Within ωB97X-D3(BJ), gaseous Se2⁺ (doublet, cation of: diselenium) is found to have a Hirshfeld charge on each Se atom of 0.50 e and a Hirshfeld spin population on each Se atom of 0.50.